Calculated properties

DFT-r2SCAN gives Al4AsSb3 [Amm2] (at 3 GPa) a calculated direct band gap of 0.899 eV.
AM05 gives monoclinic GaInCdSe<sub>2</sub>Te<sub>2</sub> [C2] an atomic volume of 31.0 Å3/atom.
PET-OMAD-S (machine-learned potential) predicts that orthorhombic AlIn<sub>4</sub>As<sub>2</sub>P<sub>3</sub> [Imm2] has an atomic volume of 25.4 Å3/atom.
r2SCAN+D3(BJ)-ATM predicts that tetragonal V<sub>2</sub>LuYO<sub>8</sub> [I-4m2] has a lowest Γ-point phonon frequency excluding acoustic modes (imaginary reported as negative) of 88.81 cm^-1, an average ε<sub>∞</sub> of 4.060, a polarization-averaged long-wavelength refractive index of 2.015 and a n<sub>e</sub> − n<sub>o</sub> of 0.183.
DFT-r2SCAN predicts that tetragonal In<sub>2</sub>BP<sub>3</sub> [I-4m2] (ε = +3% along [001], all other strain components zero) has an E<sub>strain</sub> of 8.926 meV atom⁻¹ and a uniaxial stress (+ tensile, − compressive) of 4.740 GPa.
DFT-HSE06 gives tetragonal TiHfSi [I4/mmm] a density of electronic states g(E) within roughly 0.2 eV on either side of the Fermi level of 0.695 states/eV per atom.
DFT-r2SCAN predicts that tetragonal Pt<sub>3</sub>Sc<sub>2</sub>Ca [P4/mmm] (remark: doubtful) has an e-ph resistivity at room temperature (I ∥ ab) of 9.104 μΩ·cm, a ρ<sub>c</sub> (phonon-limited, 300 K) of 9.450 μΩ·cm, an electron-phonon coupling strength λ of 0.296 and an electron MFP at room temperature of 11.52 nm.
DFT-HSE06 gives tetragonal Li<sub>4</sub>OBr<sub>2</sub> [I4/mmm] a calculated energy gap of 6.02 eV.
DFT-PBEsol gives tetragonal ordered Ba<sub>0.5</sub>Sr<sub>0.5</sub>Mg [P4/mmm] an atomic volume of 37.1 Å3/atom.
r2SCAN+rVV10 gives CaMg2PdPt [Cmcm] an E<sub>form</sub> of -0.67 eV/atom.
HISS predicts that tetragonal Pd<sub>2</sub>Al [I4/mmm] (remark: without LO-TO splitting) has a highest optical phonon frequency at Γ of 310 cm^-1.
r2SCAN+SOC predicts that CaAg2Se2 [P-3m1] has an atomic volume of 23.1 Å3/atom.
DFT-r2SCAN gives orthorhombic Ni<sub>2</sub>YSiP [Fmm2] an atomic volume of 14.3 Å3/atom.
DFT-PBEsol gives Pt6MgAl [Fm-3m] a bulk modulus of 234 GPa.
DFT (LDA) predicts that monoclinic HgCu<sub>2</sub>GeTe<sub>3</sub>Se [Cm] has a density of electronic states g(E) within roughly 0.4 eV on either side of the Fermi level of 0.161 states/eV per atom.
DFT-PBEsol gives monoclinic Ni<sub>4</sub>Y<sub>3</sub>La [Cm] a bulk modulus of 78 GPa.